- the fifth transition state in the aqueous cleavage of the Si-Si bond of Si(NH2)3-SiH3 (a cluster model of silicon-rich nitride) by HF, 3 further explicit waters, etchant at 1 mol/L, associative path; at this point: Si-Si breaks: ωB97M-V/SMD//B3LYP-D4 Wiberg bond order between the central Si and the leaving Si 0.25, IAO charge on the central Si atom 1.76 e, leaving Si atom charge (IAO) -0.25 e
- first intermediate in the aqueous cleavage of the Si-Si bond of Si(GeH3)2(OH)-SiH3 (a cluster model of SiGe) by OH⁻, 3 further explicit waters, etchant at 1 mol/L, associative path; at this point: adduct: ωB97M-V/SMD//B3LYP-D4 Wiberg bond order between the central Si and the leaving Si 0.92, IAO charge on the central Si atom 0.89 e, leaving Si atom charge (IAO) 0.29 e
- first intermediate in the aqueous oxidation of the Si-Si bond of Si(OH)3-SiH2OH (a cluster model of silicon) by HO2⁻, 3 further explicit waters, etchant at 1 mol/L, multistep oxidation; at this point: with the bond whole: ωB97M-V/SMD//B3LYP-D4 Wiberg bond order between the central Si and the leaving Si 0.85, IAO charge on the central Si atom 1.46 e, leaving Si atom charge (IAO) 0.75 e
- first transition state in the aqueous cleavage of the Si-Si bond of Si(SiH3)3-SiH3 (a cluster model of silicon) by OH⁻, 3 further explicit waters, etchant at 1 mol/L, direct path with no adduct; at this point: Si-O forms, Si-Si breaks and H transfer: ωB97M-V/SMD//B3LYP-D4 Wiberg bond order between the central Si and the leaving Si 0.88, IAO charge on the central Si atom 0.01 e, leaving Si atom charge (IAO) 0.25 e, Wiberg index for the partially formed Si-O bond 0.15
- second transition state in the aqueous oxidation of the Si-Si bond of SiF3-SiH3 (a cluster model of silicon) by peracetic acid, 3 further explicit waters, etchant at 1 mol/L, multistep oxidation; at this point: Si-O forms, Si-Si breaks, O-O breaks and H transfer: ωB97M-V/SMD//B3LYP-D4 Wiberg bond order between the central Si and the leaving Si 0.68, IAO charge on the central Si atom 1.73 e, leaving Si atom charge (IAO) 0.35 e
- intermediate in the aqueous oxidation of the Si-Si bond of Si(SiH3)(OH)F-SiH3 (a cluster model of silicon) by HO2⁻, 3 further explicit waters, etchant at 1 mol/L, multistep oxidation; at this point: adduct: ωB97M-V/SMD//B3LYP-D4 Wiberg bond order between the central Si and the leaving Si 0.88, IAO charge on the central Si atom 1.15 e, leaving Si atom charge (IAO) 0.29 e
- second transition state in the aqueous oxidation of the Si-Si bond of SiH2(OH)-SiH2SiH3 (a cluster model of silicon) by peracetic acid, 3 further explicit waters, etchant at 1 mol/L, multistep oxidation; at this point: Si-O forms, Si-Si breaks and O-O breaks: ωB97M-V/SMD//B3LYP-D4 Wiberg bond order between the central Si and the leaving Si 0.76, IAO charge on the central Si atom 1.01 e, leaving Si atom charge (IAO) 0.13 e
- transition state in the aqueous oxidation of the Si-Si bond of Si(SiH3)2(OH)-SiH3 (a cluster model of silicon) by Cl2, 3 further explicit waters, etchant at 1 mol/L, one-step oxidation; at this point: 2 Si-Cl bonds form, Si-Si breaks and Cl-Cl breaks: ωB97M-V/SMD//B3LYP-D4 Wiberg bond order between the central Si and the leaving Si 0.74, IAO charge on the central Si atom 0.53 e, leaving Si atom charge (IAO) 0.39 e, Wiberg index for the partially formed Si-Cl bond 0.16
- the first transition state in the aqueous cleavage of the Si-Si bond of SiH2(OH)-SiH2F (a cluster model of silicon) by water, 3 further explicit waters, in pure water, associative path; at this point: Si-O forms and 2 H transfers: ωB97M-V/SMD//B3LYP-D4 Wiberg bond order between the central Si and the leaving Si 0.92, IAO charge on the central Si atom 0.93 e, leaving Si atom charge (IAO) 0.76 e, Wiberg index for the partially formed Si-O bond 0.44
- second transition state in the aqueous cleavage of the Si-Si bond of Si(OH)2F-SiH3 (a cluster model of silicon) by HF, 3 further explicit waters, etchant at 1 mol/L, associative path; at this point: Si-Si breaks and 3 H transfers: ωB97M-V/SMD//B3LYP-D4 Wiberg bond order between the central Si and the leaving Si 0.18, IAO charge on the central Si atom 2.00 e, leaving Si atom charge (IAO) -0.27 e
- intermediate in the aqueous cleavage of the Si-Si bond of Si(SiH3)(PH2)(OH)-SiH3 (a cluster model of silicon with phosphorus) by HF, 3 further explicit waters, etchant at 1 mol/L, associative path; at this point: adduct: ωB97M-V/SMD//B3LYP-D4 Wiberg bond order between the central Si and the leaving Si 0.93, IAO charge on the central Si atom 0.86 e, leaving Si atom charge (IAO) 0.31 e, Wiberg bond index (WBI) for the new Si-F bond 0.37
- second transition state in the aqueous cleavage of the Si-Si bond of Si(SiH3)(CH3)(OH)-SiH3 (a cluster model of silicon with carbon) by F⁻, 3 further explicit waters, etchant at 1 mol/L, associative path; at this point: Si-Si breaks: ωB97M-V/SMD//B3LYP-D4 Wiberg bond order between the central Si and the leaving Si 0.21, IAO charge on the central Si atom 1.38 e, leaving Si atom charge (IAO) -0.25 e